When the point defect I(Br) (site 2 of 2) in Cs4HClBr2 (P2/m) (1 in 8) is calculated with HSE06 hybrid DFT, the calculated largest gap near E_F is 4.186 eV and the calculated energy of the lowest unoccupied state relative to the highest occupied state is 4.186 eV.